Calculated properties

DFT (r2SCAN) predicts that Mg3SnPb2As3Sb3 [Cm] has a calculated band gap Eg of 0.00 eV.